{"formula": "hydroxylated α-cristobalite SiO₂(101) (4.9 OH/nm², single silanols)", "case": "etch step (*O)3SiF + HF(g) + H2O(g) → (*O)2SiF2 + *OH + H2O(g) (HF breaking the Si-O back bond, with H2O as the proton's relay; biaxially strained by +2%), in-plane cell area of 1.70 nm²", "xc": "r2SCAN+rVV10", "highest occupied level of the slab (before the step, relative to vacuum) [eV]": -8.14, "lowest unoccupied level of the slab (before the step, relative to vacuum) [eV]": -1.54, "change in the cell's outward dipole (at the transition state, from the surface before the step) [e Å]": 0.32}
{"formula": "interstitial-type H defect near the boundary of non-crystalline HfO₂ on non-crystalline Al₂O₃", "case": "amorphous Al₂O₃ layer, 1.9 Å away from interface 1, bonded to 1 oxygen when the charge is +1 and to 2 aluminum when it is -1", "xc": "HISS", "remark": "one site in one model; a metastable level in HSE06; the H stays a proton, with its electrons on the stack's own atoms; the same calculation in HSE06 missed its lab check", "transition level above valence band of amorphous HfO2 (+1/0) [eV]": 6.06}
{"formula": "decomposition of Si₃H₈* to SiH₃SiH₂* + SiH₃* on Cl-covered Co/Si-terminated CoSi(100) at 8.5 Cl/nm²", "case": "A = 1.17 nm²", "xc": "optB88-vdW//rev-vdW-DF2", "remark": "not checked against measurements; the surface itself rearranges; it may split as it lands; the layer rearranges into a higher form than its reference, and a lower one may exist", "reaction energy (each species adsorbed separately) [eV]": 1.60}
{"formula": "tetragonal (P42/nmc) HfO₂ co-doped with 6.25 at.% Mg and 6.25 at.% W (cation basis)", "case": "zero stress, one Hf₂₈Mg₂W₂O₆₄ special quasirandom structure (SQS)", "xc": "hybrid DFT (HSE06)", "remark": "not checked against measurements; the tetragonal cell is distorted, and is tetragonal only on average", "calculated band gap (counting any defect levels) [eV]": 4.4}
{"formula": "cubic yttria", "case": "Ge-Si pair (Ge_Y–Si_Y), charge +1, spin 1/2, on the Y site with 6 O at a mean 2.28 Å and the Y site with 6 O at a mean 2.28 Å, about C1 symmetry, nucleus: O with 3 Y at 2.17 to 2.24 Å, 2.59 Å from the atom with the most spin, the lower in isotropic coupling's size of 2 such", "xc": "DD-PBE0 on HSE06 geometries", "remark": "this charge is never the stable one", "isotropic ¹⁷O hyperfine coupling a [MHz]": -40.1, "axial ¹⁷O hyperfine coupling b (A∥ = a + 2b) [MHz]": -9.68, "quadrupole coupling eQVzz/h of ¹⁷O [MHz]": -1.84, "net spin on the atom (in its Voronoi cell) [electrons]": 0.073}
{"formula": "iridium monosilicide (IrSi)", "sg": "Pnma", "case": "one extra Mg atom, kick-out configuration on an Ir site", "xc": "DFT (r2SCAN)", "Bader charge of Mg [e]": 1.64, "magnetic moment of Mg [μB]": 0, "relaxation volume [Å³]": 23.1, "shortest Mg-Ir distance [Å]": 2.60, "shortest Mg-Si distance [Å]": 2.61}
{"formula": "C-site vacancy in the interface region of SiO₂ on a 4H-SiC(112̄0) substrate", "case": "in 4H-SiC, 2.3 Å from interface 1, site coordinated by 4 Si", "xc": "DFT (r2SCAN)", "remark": "one site in one model; one charge is only metastable; involves a charge that breaks a bond of the interface's own; the same calculation in HSE06 missed its lab check", "transition level above valence band of 4H-SiC (-1/-2) [eV]": 2.72}
{"formula": "monoclinic hafnia", "case": "W-H pair (W_Hf–Hᵢ), charge +1, spin 1, about C1 symmetry, nucleus: W with 7 O at 2.01 to 2.19 Å, part of the defect and with the most spin", "xc": "PBEsol on HSE06 geometries", "net spin on the atom (in its Voronoi cell) [electrons]": 1.407}
{"formula": "O vacancy with added 2 H near the interface of SiO2 on Si(001) (model 3)", "case": "1.8 Å into the a-SiO₂ from interface 1", "xc": "TASK", "remark": "one site in one model; shallow levels aren't counted; its depth differs with its charge", "stable charge across the gap of Si [e]": 0.00}
{"formula": "isolated neutral Os–Ir diatomic system", "case": "lowest potential curve found, separated-atom asymptote set to zero", "xc": "scalar-relativistic MP2", "remark": "not checked against measurements; lacks spin-orbit coupling, which matters here; far from CCSD(T), as second order isn't enough", "interaction energy (1.6 Å apart) [eV]": 7.918, "interaction energy (1.8 Å apart) [eV]": -2.242}
{"formula": "cluster of 6 Mn atoms on the bare MgO(100) surface", "case": "without surface reaction", "xc": "HSE06+D3(BJ)//r2SCAN+rVV10", "remark": "the same calculation in r2SCAN+rVV10 missed its lab check", "energy of the heaped or upright form less the flat-lying form [eV]": 0.28}
{"formula": "reaction H2* → 2 H* on Ru(10-15) precovered with 1.8 chd per nm²", "case": "1.69 nm² cell, chd: 1,3-cyclohexadiene", "xc": "RPBE//rev-vdW-DF2", "remark": "an adsorbed state may be short-lived; it may split as it lands", "activation barrier from the adsorbed reactant [eV]": 0.01}